Relaxed structures from a DFT study of interstitial Ta at the perfect 60° dislocation in Si (Fd-3m)

They can include metastable forms and reference structures, such as a clean host or a free molecule. Learned potentials proposed many of the starting structures, and made any amorphous part.

The defect in the dipole's cell (Si576Ta, charge +2), relaxed in r2SCAN:
577
Lattice="18.2425 -18.9558 -1.0481 21.6862 18.9558 0.6063 0 0 15.3992" pbc="T T T"
Si 23.824 -0.405 -0.19
Si 25.967 0.437 -0.208
Si 17.622 -2.757 -0.066
Si 19.829 -16.195 0.009
Si 22.114 -15.399 0.022
Si 20.046 -6.719 0.049
Si 22.257 -5.925 0.047
Si 15.471 -3.592 0.002
Si 22.099 -3.56 -0.037
Si 24.309 -2.742 -0.017
Si 15.493 -15.425 0.068
Si 15.645 -13.075 0.137
Si 22.278 -13.03 0.072
Si 24.551 -12.269 0.112
Si 17.849 -12.244 0.088
Si 17.892 -9.884 0.106
Si 24.594 -9.874 0.108
Si 20.102 -9.082 0.081
Si 13.497 -6.829 0.143
Si 26.838 -6.651 0.121
Si 15.639 -5.945 0.083
Si 29.087 -3.311 0.138
Si 11.296 -3.174 0.14
Si 13.54 -9.146 0.173
Si 26.849 -9.076 0.167
Si 29.091 -5.763 0.185
Si 11.343 -9.885 0.339
Si 10.893 -0.927 0.329
Si 31.529 -2.641 0.358
Si 9.127 -6.142 0.481
Si 38.825 -0.427 0.531
Si 32.23 -0.336 0.471
Si 34.498 0.404 0.546
Si 6.91 -6.781 0.609
Si 9.143 -3.857 0.591
Si 34.965 2.734 0.718
Si 4.991 -2.746 0.76
Si 30.809 3.827 0.897
Si 33.03 6.764 0.873
Si 5.44 -0.411 0.975
Si 7.713 0.312 1.041
Si 1.167 0.415 0.981
Si 30.817 6.115 0.999
Si 8.404 2.621 1.136
Si 28.593 9.871 1.147
Si 29.051 0.9 1.156
Si 28.647 3.151 1.318
Si 10.844 3.291 1.342
Si 10.842 5.744 1.296
Si 26.433 6.819 1.328
Si 13.085 9.059 1.315
Si 26.393 9.137 1.304
Si 24.299 13.068 1.348
Si 17.673 5.915 1.433
Si 24.291 5.933 1.394
Si 13.094 6.634 1.36
Si 19.886 6.709 1.429
Si 19.833 9.073 1.401
Si 15.339 9.864 1.373
Si 22.044 9.878 1.375
Si 22.091 12.239 1.398
Si 15.382 12.261 1.371
Si 17.66 13.012 1.415
Si 24.456 15.42 1.424
Si 15.621 2.727 1.493
Si 22.303 2.745 1.542
Si 17.83 3.548 1.514
Si 24.453 3.58 1.476
Si 17.826 15.379 1.467
Si 20.115 16.188 1.476
Si 13.974 -0.452 1.671
Si 20.533 -0.413 1.719
Si 27.18 -0.302 1.742
Si 16.114 0.391 1.659
Si 22.711 0.402 1.723
Si 18.766 -15.395 1.946
Si 18.749 -3.565 1.876
Si 25.537 -3.502 1.94
Si 14.372 -2.802 1.92
Si 20.935 -2.76 1.864
Si 16.533 -16.235 1.972
Si 18.935 -13.035 2.002
Si 21.172 -12.235 1.997
Si 21.22 -9.867 2.006
Si 16.796 -9.093 2.035
Si 23.457 -9.08 2.022
Si 16.735 -6.739 2.009
Si 23.416 -6.701 1.984
Si 18.92 -5.925 1.964
Si 25.65 -5.886 2.021
Si 12.359 -3.905 2.046
Si 27.778 -2.614 1.996
Si 14.58 -12.258 2.066
Si 14.613 -9.921 2.094
Si 27.973 -9.922 2.111
Si 30.224 -6.623 2.136
Si 12.433 -6.187 2.12
Si 32.513 -5.884 2.249
Si 10.238 -9.167 2.302
Si 32.632 -3.5 2.291
Si 31.167 0.704 2.297
Si 10.229 -6.867 2.366
Si 34.979 -2.768 2.351
Si 35.515 -0.441 2.445
Si 8.127 -2.95 2.549
Si 37.78 0.383 2.462
Si 5.862 -5.964 2.555
Si 5.94 -3.638 2.655
Si 33.959 3.614 2.653
Si 10.849 -0.895 2.774
Si 31.759 2.929 2.77
Si 34.062 5.943 2.77
Si 2.196 -0.397 2.91
Si 4.483 0.406 2.943
Si 8.573 -0.669 2.96
Si 4.956 2.745 2.997
Si 29.722 6.817 2.974
Si 29.7 9.122 3.036
Si 7.302 3.467 3.061
Si 7.422 5.858 3.093
Si 27.549 6.053 3.23
Si 9.71 6.599 3.197
Si 11.961 9.9 3.221
Si 25.304 9.937 3.221
Si 12.151 2.627 3.321
Si 27.649 3.731 3.338
Si 14.286 5.878 3.306
Si 16.518 6.697 3.346
Si 23.186 6.726 3.316
Si 16.476 9.08 3.312
Si 23.132 9.082 3.294
Si 18.717 9.857 3.327
Si 18.768 12.226 3.34
Si 25.341 12.262 3.259
Si 21.008 13.03 3.335
Si 25.563 2.791 3.41
Si 14.398 3.496 3.383
Si 21.171 3.557 3.445
Si 21.002 5.916 3.361
Si 21.182 15.393 3.398
Si 23.429 16.221 3.377
Si 12.692 0.31 3.501
Si 18.987 2.748 3.46
Si 17.218 -0.42 3.626
Si 19.383 0.401 3.617
Si 23.911 -0.396 3.67
Si 26.076 0.476 3.659
Si 15.481 -3.597 3.847
Si 22.101 -3.555 3.81
Si 17.63 -2.763 3.79
Si 24.317 -2.743 3.832
Si 19.826 -16.193 3.864
Si 15.476 -15.426 3.902
Si 22.108 -15.392 3.874
Si 22.275 -13.026 3.92
Si 17.846 -12.246 3.934
Si 20.102 -9.082 3.928
Si 20.046 -6.717 3.894
Si 15.638 -5.951 3.938
Si 22.26 -5.922 3.894
Si 11.219 -2.995 3.853
Si 15.638 -13.072 3.97
Si 24.548 -12.265 3.958
Si 17.89 -9.885 3.953
Si 24.592 -9.873 3.955
Si 26.847 -9.077 4.015
Si 13.511 -6.869 4.047
Si 26.834 -6.654 3.969
Si 29.085 -5.768 4.031
Si 29.07 -3.319 3.978
Si 13.545 -9.178 4.05
Si 11.341 -9.906 4.196
Si 31.493 -2.647 4.199
Si 32.064 -0.318 4.243
Si 9.136 -6.099 4.317
Si 34.393 0.416 4.307
Si 6.923 -6.763 4.447
Si 9.136 -3.8 4.416
Si 38.802 -0.425 4.382
Si 34.938 2.732 4.537
Si 5.017 -2.746 4.625
Si 33.022 6.741 4.732
Si 1.135 0.422 4.827
Si 30.822 3.78 4.779
Si 5.548 -0.423 4.859
Si 30.81 6.078 4.865
Si 7.888 0.291 4.975
Si 8.439 2.628 4.993
Si 28.601 9.883 4.983
Si 10.849 5.749 5.149
Si 26.419 6.863 5.116
Si 26.39 9.172 5.122
Si 10.86 3.3 5.199
Si 24.294 5.94 5.235
Si 13.099 6.637 5.21
Si 13.086 9.061 5.166
Si 15.338 9.868 5.233
Si 22.045 9.877 5.227
Si 15.38 12.266 5.239
Si 24.306 13.062 5.211
Si 15.61 2.726 5.342
Si 28.72 2.997 5.283
Si 24.449 3.584 5.319
Si 17.671 5.909 5.284
Si 19.885 6.704 5.284
Si 19.833 9.07 5.254
Si 22.094 12.239 5.25
Si 17.659 13.013 5.269
Si 17.822 15.378 5.322
Si 24.474 15.417 5.286
Si 20.107 16.188 5.336
Si 22.299 2.751 5.38
Si 17.826 3.541 5.365
Si 13.842 -0.499 5.495
Si 16.01 0.378 5.495
Si 22.708 0.408 5.54
Si 20.543 -0.414 5.552
Si 27.225 -0.341 5.638
Si 18.754 -3.568 5.728
Si 20.938 -2.76 5.714
Si 16.506 -16.222 5.822
Si 18.754 -15.393 5.797
Si 21.17 -12.237 5.848
Si 23.41 -6.706 5.833
Si 18.928 -5.927 5.815
Si 12.287 -3.738 5.809
Si 25.527 -3.516 5.792
Si 14.374 -2.807 5.758
Si 18.93 -13.032 5.852
Si 14.601 -12.272 5.92
Si 21.216 -9.868 5.856
Si 16.802 -9.09 5.885
Si 23.455 -9.086 5.872
Si 16.743 -6.736 5.859
Si 12.384 -6.062 5.935
Si 25.644 -5.898 5.873
Si 27.772 -2.654 5.852
Si 14.63 -9.946 5.952
Si 27.972 -9.919 5.96
Si 30.217 -6.62 5.987
Si 10.238 -9.149 6.142
Si 32.496 -5.855 6.11
Si 10.22 -6.846 6.207
Si 32.588 -3.451 6.167
Si 34.949 -2.784 6.204
Si 35.45 -0.462 6.199
Si 37.742 0.394 6.307
Si 31.393 0.626 6.289
Si 29.089 0.876 6.274
Si 5.881 -5.961 6.407
Si 8.187 -2.95 6.422
Si 5.984 -3.631 6.517
Si 34.013 3.609 6.507
Si 31.832 2.912 6.643
Si 34.084 5.938 6.622
Si 2.189 -0.395 6.725
Si 4.453 0.418 6.744
Si 4.964 2.75 6.834
Si 29.706 6.839 6.812
Si 8.772 -0.726 6.916
Si 7.307 3.482 6.899
Si 7.422 5.868 6.937
Si 29.7 9.141 6.879
Si 27.495 6.179 7.04
Si 9.71 6.605 7.045
Si 27.561 3.899 7.092
Si 23.14 9.082 7.145
Si 11.96 9.902 7.071
Si 25.325 9.908 7.084
Si 25.361 12.245 7.117
Si 12.152 2.595 7.18
Si 25.556 2.787 7.243
Si 14.393 3.484 7.237
Si 14.281 5.869 7.157
Si 21.013 5.912 7.212
Si 16.515 6.686 7.195
Si 23.199 6.728 7.166
Si 16.476 9.066 7.16
Si 18.715 9.854 7.177
Si 18.766 12.223 7.19
Si 21.005 13.025 7.184
Si 21.181 15.387 7.244
Si 23.42 16.225 7.217
Si 18.996 2.747 7.31
Si 21.183 3.552 7.298
Si 17.218 -0.417 7.443
Si 12.753 0.282 7.423
Si 23.813 -0.407 7.504
Si 19.396 0.399 7.45
Si 25.953 0.435 7.474
Si 17.623 -2.759 7.634
Si 19.844 -16.194 7.701
Si 22.124 -15.397 7.718
Si 20.047 -6.714 7.747
Si 22.259 -5.923 7.746
Si 15.47 -3.594 7.702
Si 22.098 -3.559 7.661
Si 24.306 -2.742 7.68
Si 15.551 -15.374 7.797
Si 15.661 -13.038 7.838
Si 22.281 -13.029 7.769
Si 24.552 -12.271 7.81
Si 17.865 -12.223 7.789
Si 17.898 -9.871 7.805
Si 24.591 -9.878 7.807
Si 20.108 -9.074 7.78
Si 13.495 -6.83 7.843
Si 26.827 -6.663 7.821
Si 15.638 -5.947 7.782
Si 29.05 -3.341 7.843
Si 11.296 -3.175 7.84
Si 13.537 -9.149 7.869
Si 26.844 -9.084 7.866
Si 29.074 -5.783 7.886
Si 11.34 -9.884 8.04
Si 10.893 -0.928 8.029
Si 31.441 -2.627 8.113
Si 9.126 -6.142 8.179
Si 38.833 -0.424 8.202
Si 34.718 0.453 8.194
Si 6.911 -6.786 8.305
Si 9.143 -3.857 8.291
Si 32.046 -0.298 8.355
Si 35.048 2.781 8.385
Si 4.993 -2.746 8.457
Si 30.796 3.827 8.581
Si 33.016 6.762 8.556
Si 5.441 -0.411 8.669
Si 7.713 0.312 8.738
Si 1.173 0.418 8.665
Si 28.967 0.915 8.669
Si 30.804 6.116 8.702
Si 8.404 2.621 8.833
Si 28.595 9.865 8.838
Si 28.627 3.167 8.991
Si 10.843 3.29 9.041
Si 10.841 5.742 8.995
Si 26.44 6.809 9.028
Si 13.083 9.055 9.014
Si 26.397 9.129 9.005
Si 24.3 13.066 9.049
Si 17.675 5.912 9.132
Si 24.295 5.932 9.091
Si 13.093 6.631 9.059
Si 19.887 6.706 9.129
Si 19.834 9.071 9.101
Si 15.338 9.857 9.074
Si 22.046 9.875 9.075
Si 22.094 12.236 9.097
Si 15.38 12.251 9.075
Si 17.655 13.013 9.115
Si 24.459 15.419 9.122
Si 15.621 2.726 9.193
Si 22.312 2.744 9.239
Si 17.831 3.546 9.213
Si 24.464 3.579 9.169
Si 17.826 15.383 9.169
Si 20.115 16.191 9.18
Si 13.974 -0.453 9.371
Si 20.539 -0.413 9.422
Si 27.167 -0.307 9.424
Si 16.114 0.39 9.36
Si 22.72 0.402 9.428
Si 18.811 -15.377 9.644
Si 18.748 -3.566 9.576
Si 25.526 -3.504 9.641
Si 14.372 -2.803 9.62
Si 20.936 -2.761 9.565
Si 16.594 -16.21 9.675
Si 18.952 -13.018 9.701
Si 21.185 -12.226 9.696
Si 21.225 -9.86 9.705
Si 16.79 -9.099 9.735
Si 23.46 -9.078 9.722
Si 16.73 -6.743 9.709
Si 23.414 -6.699 9.683
Si 18.918 -5.928 9.664
Si 25.647 -5.889 9.722
Si 12.359 -3.906 9.746
Si 27.761 -2.622 9.697
Si 14.568 -12.269 9.769
Si 14.597 -9.925 9.795
Si 27.969 -9.929 9.81
Si 30.214 -6.636 9.836
Si 12.432 -6.188 9.819
Si 32.504 -5.897 9.944
Si 10.234 -9.166 10.002
Si 32.609 -3.515 9.989
Si 34.964 -2.776 10.048
Si 10.227 -6.865 10.066
Si 35.682 -0.494 10.125
Si 8.126 -2.949 10.248
Si 37.876 0.411 10.155
Si 30.733 0.741 10.232
Ta 33.405 1.083 10.181
Si 5.863 -5.964 10.251
Si 33.934 3.614 10.341
Si 5.94 -3.638 10.353
Si 10.847 -0.895 10.474
Si 34.018 5.959 10.476
Si 2.199 -0.396 10.6
Si 4.485 0.406 10.637
Si 31.562 2.944 10.553
Si 8.57 -0.668 10.659
Si 4.96 2.744 10.695
Si 29.711 6.824 10.675
Si 29.695 9.128 10.735
Si 7.304 3.465 10.76
Si 7.421 5.855 10.793
Si 27.552 6.027 10.932
Si 9.709 6.595 10.897
Si 11.957 9.892 10.92
Si 25.307 9.931 10.923
Si 12.149 2.626 11.021
Si 14.284 5.876 11.005
Si 16.519 6.691 11.044
Si 23.19 6.723 11.015
Si 16.478 9.071 11.009
Si 23.134 9.079 10.993
Si 18.717 9.856 11.025
Si 18.768 12.225 11.037
Si 25.343 12.258 10.96
Si 21.009 13.028 11.032
Si 25.564 2.792 11.111
Si 14.396 3.494 11.082
Si 21.177 3.555 11.144
Si 27.664 3.697 11.054
Si 21.005 5.914 11.061
Si 21.189 15.39 11.092
Si 23.434 16.222 11.074
Si 12.691 0.309 11.2
Si 18.992 2.747 11.159
Si 17.22 -0.42 11.326
Si 19.386 0.4 11.318
Si 23.934 -0.391 11.375
Si 26.106 0.486 11.369
Si 15.482 -3.597 11.547
Si 22.103 -3.551 11.512
Si 17.631 -2.763 11.49
Si 24.319 -2.74 11.537
Si 19.844 -16.19 11.567
Si 15.533 -15.367 11.576
Si 22.12 -15.39 11.575
Si 22.279 -13.025 11.622
Si 17.868 -12.223 11.631
Si 20.109 -9.072 11.628
Si 20.05 -6.71 11.595
Si 15.639 -5.951 11.639
Si 22.263 -5.917 11.595
Si 11.217 -2.995 11.553
Si 15.66 -13.031 11.673
Si 24.549 -12.268 11.659
Si 17.898 -9.869 11.653
Si 24.589 -9.878 11.656
Si 26.842 -9.087 11.715
Si 13.51 -6.866 11.748
Si 26.823 -6.669 11.669
Si 29.066 -5.792 11.73
Si 29.043 -3.355 11.672
Si 13.544 -9.176 11.755
Si 11.339 -9.898 11.897
Si 31.429 -2.674 11.862
Si 31.944 -0.361 11.859
Si 9.135 -6.097 12.017
Si 6.921 -6.759 12.146
Si 9.134 -3.799 12.115
Si 38.842 -0.431 12.082
Si 34.714 0.425 12.123
Si 35.025 2.771 12.246
Si 5.017 -2.747 12.324
Si 1.16 0.425 12.526
Si 33.006 6.747 12.455
Si 5.542 -0.422 12.56
Si 30.773 3.831 12.568
Si 30.787 6.121 12.585
Si 7.883 0.291 12.676
Si 8.437 2.627 12.694
Si 28.598 9.888 12.684
Si 10.847 5.747 12.85
Si 26.426 6.846 12.822
Si 26.393 9.159 12.823
Si 10.858 3.298 12.9
Si 24.294 5.938 12.937
Si 13.097 6.633 12.91
Si 13.084 9.056 12.865
Si 15.339 9.856 12.926
Si 22.046 9.875 12.926
Si 15.382 12.248 12.925
Si 22.095 12.238 12.948
Si 24.306 13.063 12.908
Si 15.61 2.726 13.041
Si 28.701 2.96 13.033
Si 24.452 3.583 13.025
Si 17.671 5.908 12.983
Si 19.885 6.704 12.982
Si 19.834 9.07 12.951
Si 17.656 13.009 12.963
Si 17.83 15.376 13.01
Si 24.474 15.418 12.984
Si 20.114 16.188 13.023
Si 22.302 2.75 13.081
Si 17.827 3.54 13.063
Si 13.841 -0.498 13.194
Si 16.009 0.379 13.194
Si 22.719 0.407 13.242
Si 20.551 -0.412 13.252
Si 18.755 -3.567 13.429
Si 20.939 -2.759 13.416
Si 27.265 -0.321 13.366
Si 16.51 -16.22 13.509
Si 18.757 -15.392 13.492
Si 21.172 -12.236 13.548
Si 23.412 -6.704 13.535
Si 18.929 -5.925 13.516
Si 12.287 -3.736 13.508
Si 25.534 -3.511 13.494
Si 14.374 -2.806 13.458
Si 18.932 -13.032 13.552
Si 14.603 -12.268 13.625
Si 21.218 -9.867 13.556
Si 16.804 -9.089 13.587
Si 23.456 -9.084 13.572
Si 16.744 -6.735 13.56
Si 12.384 -6.06 13.636
Si 25.647 -5.894 13.574
Si 27.781 -2.646 13.554
Si 14.631 -9.942 13.656
Si 27.972 -9.92 13.66
Si 30.218 -6.622 13.682
Si 10.237 -9.145 13.846
Si 32.503 -5.869 13.786
Si 32.603 -3.473 13.81
Si 10.219 -6.842 13.905
Si 34.964 -2.791 13.887
Si 31.408 0.62 13.921
Si 37.798 0.389 14.004
Si 5.88 -5.96 14.108
Si 8.186 -2.95 14.123
Si 35.543 -0.484 14.057
Si 29.124 0.862 14.11
Si 5.982 -3.63 14.218
Si 34.022 3.609 14.212
Si 31.843 2.901 14.349
Si 34.087 5.939 14.327
Si 2.187 -0.394 14.437
Si 4.452 0.418 14.451
Si 4.963 2.75 14.54
Si 29.695 6.862 14.535
Si 8.769 -0.725 14.617
Si 7.306 3.481 14.602
Si 7.422 5.867 14.639
Si 29.695 9.159 14.585
Si 9.71 6.604 14.746
Si 27.558 3.88 14.83
Si 27.495 6.164 14.754
Si 23.139 9.083 14.844
Si 11.96 9.901 14.77
Si 25.324 9.908 14.78
Si 25.36 12.246 14.814
Si 12.151 2.595 14.88
Si 14.392 3.485 14.936
Si 14.281 5.869 14.857
Si 21.012 5.914 14.912
Si 16.515 6.687 14.895
Si 23.198 6.728 14.866
Si 16.476 9.067 14.859
Si 18.715 9.855 14.874
Si 18.766 12.223 14.886
Si 21.005 13.026 14.88
Si 21.181 15.387 14.939
Si 23.42 16.226 14.916
Si 18.994 2.749 15.009
Si 25.547 2.784 14.958
Si 21.181 3.553 14.997
Si 17.218 -0.415 15.141
Si 12.752 0.283 15.123
Si 19.396 0.401 15.147
